First-principles data

| crystal | space group | case | theory | result |
|---|---|---|---|---|
| AlTa3Nb2 | R-3m | - | SCAN | density of electronic states g(E) within roughly 0.4 eV on either side of the Fermi level 0.891 states/eV per atom |
| SnCrRbSe4 | Pm | indium-for-tin substitution, site fraction 1/4 | PBEsol+DMFT | largest lasting magnetic moment of any d shell in the paramagnetic regime 3.231 μB; largest instantaneous d-shell magnetic moment 3.446 μB |
| Ga2HgS2Se2 | C2 | - | DFT-LDA | computed largest energy gap near the Fermi level 1.209 eV; computed energy of the lowest unoccupied state relative to the highest occupied state 1.209 eV |
| Ti5Re3 | Pmm2 | - | r²SCAN+SOC | computed VBM–CBM gap 0.00 eV |